When the (110) facet of Mn-Co-Ni compound Mn₄Co₃Ni (space group P4/mmm) (10.0 Å slab) is calculated with HSE06 (remark: doubtful: it includes the strain energy of another functional's geometry), the surface energy σ is 1.32 J m⁻².

We ran MACE-MPA-0 (machine-learned potential) on a neutral Ba self-interstitial (Baᵢ) in barium copper arsenide BaCuAs (space group P2₁3) (24-atom simulation cell, with respect to the elemental phases) and found that its energy of formation is 3.28 eV.

We ran rMS-RPBEl on a neutral Cl-on-Br antisite (site 1 of 2) in SbBrCl3 (space group P1) (30-atom cell) and found that its theoretical maximum bandgap in the neighbourhood of the Fermi energy is 1.910 eV and its theoretical gap between the highest occupied and lowest unoccupied levels is 1.690 eV.

When the Ti-In-Sn compound Ti₄InSn (space group P6̄m2) is calculated with r2SCAN, the cell volume per atom is 18.3 A^3/atom.

We ran LDA on a neutral Ga-on-As antisite defect (Ga_As) (site 2 of 3) in Ga₈PAs₇ (space group Fmm2) (32-atom simulation cell, with respect to the elemental phases) (remark: doubtful: it includes the strain energy of another functional's geometry) and found that its energy of formation is 1.70 eV.

When a substitutional Pb impurity at the Bi site (Pb_Bi) in Y-Zr-Bi compound YZrBi (space group I4/mmm) (1 in every 10 substituted) is calculated with r2SCAN, the substitutional energy is 0.47 eV.

When Ba₃Au₃In₆SiGe₂ (space group Fmm2) is calculated with WC (remark: doubtful: it includes the strain energy of another functional's geometry), the formation energy per atom is -0.55 eV atom⁻¹.

We ran r2SCAN+rVV10 on a substitutional Au impurity at the Ni site (Au_Ni) in Hf-Pt-Ni compound HfPt₂Ni (space group P4/mmm) (dopant: Au, 12.5%) and found that its DOS within ~0.4 eV of E_F is 0.390 states/eV per atom.

We ran PBEsol on Rb2ZrBr6 (space group Fm-3m) and found that its bulk modulus B_0 is 13 GPa.

When the Mn-Fe-Pt-Ni compound MnFe₆PtNi₂ (space group P4mm) is calculated with r2SCAN, the formation energy per atom is -0.04 eV atom⁻¹.

We ran r2SCAN on the Ru-Co-Cu-Al compound RuCoCu₂Al₆ (space group P3m1) and found that its a-axis lattice constant is 4.097 Å and its c lattice constant is 9.978 Å.

We ran PBEsol on the (100) facet of perovskite RbCuF₃ (space group I4/mcm) (5.9 Å slab) and found that its surface energy σ is 0.31 J m⁻².

We ran HLE16 on a (001) thin film of lanthanum bismuth oxide LaBiO₄ (ca. 10 Å thick, in the ordered crystal's own setting, outermost O sites occupied by Se) and found that its E_vac − E_VBM is 6.93 eV.

We ran r2SCAN on a substitutional P impurity at the C site (P_C) (site 3 of 3) in hafnium titanium carbide Hf₄Ti₄C₅ (space group R3m) (1 in every 10 substituted) and found that its substitutional energy is -0.26 eV.

We ran SevenNet-l3i5 (machine-learned potential) on a neutral Na vacancy (V_Na) (site 2 of 2) in sodium zinc oxide Na₂ZnO₂ (space group P2₁/c) (40-atom simulation cell, with respect to the elemental phases) and found that its energy of formation is 2.11 eV.

When a substitutional Cr impurity at the Mg site (Cr_Mg) in magnesium nitride Mg₃N₂ (space group Ia3̄) (1 in every 24 substituted) is calculated with MS2, the theoretical gap between the highest occupied and lowest unoccupied levels is 0.201 eV.

We ran LDA on a substitutional Na impurity at the Ga site (Na_Ga) in zinc-blende GaP (space group F4̄3m) (dopant: Na, 6.25%) (remark: doubtful: the moment doesn't fit the electron count, so bands are partly filled on this k-mesh) and found that its theoretical maximum bandgap in the neighbourhood of the Fermi energy is 1.232 eV and its theoretical gap between the highest occupied and lowest unoccupied levels is 0.000 eV. When undoped GaP (F-43m) is measured, the band gap is 2.27 eV.

We ran PBEsol on the (100) facet of thorium osmium silicide ThOsSi₃ (space group I4mm) (10.5 Å slab) and found that its DOS within ~0.2 eV of E_F is 0.421 states/eV per atom.

We ran DD-PBE0 on double perovskite Ba2YSbO6 (space group Fm-3m) and found that its theoretical maximum bandgap in the neighbourhood of the Fermi energy is 6.609 eV and its theoretical gap between the highest occupied and lowest unoccupied levels is 6.609 eV.

When V2MoPd (space group P4/nmm) is calculated with r2SCAN, the a-axis lattice constant is 3.059 Å, the c lattice constant is 12.19 Å, the mass per unit volume is 8.858 g/cm^3, the average nearest-neighbor distance is 2.608 Å and the mean nearest-neighbour (NN) distance of vanadium for a coordination number of 14 is 2.812 Å.

We ran r2SCAN on a substitutional Co impurity at the In site (Co_In) in Pt-In compound PtIn₂ (space group Fm3̄m) (1 in every 16 substituted) (remark: doubtful) and found that its DOS within ~0.4 eV of E_F is 0.395 states/eV per atom, its near-E_F spin polarization is -3.60 % and its total spin magnetic moment of the cell is 2.223 μB.

We ran BLYP on the (001) facet of W-Pd compound WPd₁₂ (space group Im3̄) (11.0 Å slab) (remark: doubtful: it includes the strain energy of another functional's geometry) and found that its surface energy σ is 1.15 J m⁻².

We ran PBEsol on the (110) facet of Mg-Pt-Sn compound Mg₂PtSn (space group P4/mmm) (8.9 Å slab) and found that its surface energy σ is 0.93 J m⁻².

We ran PBEsol on the (110) facet of Mg-Ta-Rh compound MgTa₄Rh₅ (space group P4/mmm) (8.2 Å slab) and found that its surface energy σ is 2.55 J m⁻².

We ran r2SCAN+SOC on the (100) facet of Ba-Pt-Zn compound BaPt₂Zn₂ (space group I4/mmm) (10.8 Å slab) and found that its surface energy σ is 0.96 J m⁻².

When the Ta-V-Fe compound TaVFe (space group Imma) is calculated with HSE06, the cell volume per atom is 13.5 A^3/atom.

When a substitutional Nb impurity at the Ti site (Nb_Ti) in Ti-W-Al compound Ti₂WAl (space group Fm3̄m) (1 in every 16 substituted) is calculated with PBEsol, the DOS within ~0.4 eV of E_F is 0.664 states/eV per atom.

We ran HSE06 on Ta₂CN (space group P6̄m2) and found that its DOS within ~0.4 eV of E_F is 0.414 states/eV per atom.

We ran r2SCAN on the (110) facet of Sr-Mg-La compound SrMg₃La₂ (space group P4/mmm) (11.3 Å slab) (remark: doubtful) and found that its DOS within ~0.2 eV of E_F is 1.026 states/eV per atom.

When a neutral Ir vacancy (V_Ir) in Sc-Ir compound Sc₅Ir₃ (space group P6₃/mcm) (supercell of 32 atoms, under scandium-rich conditions) is calculated with MACE-MPA-0 (machine-learned potential), the energy of formation is 0.12 eV.

We ran PBEsol on Sc6Zr2Ag (space group P-62m) and found that its formation energy per atom is -0.07 eV atom⁻¹.

When the (010) surface of FeIr4Rh3 (space group C2/m) (6.7 Å film) is calculated with optB88-vdW (remark: doubtful: it includes the strain energy of another functional's geometry), the surface energy σ is 3.06 J m⁻².